Computed values

1. CsBaCr₃F₁₂ (C2/c): r2SCAN+U θ_CW -11 K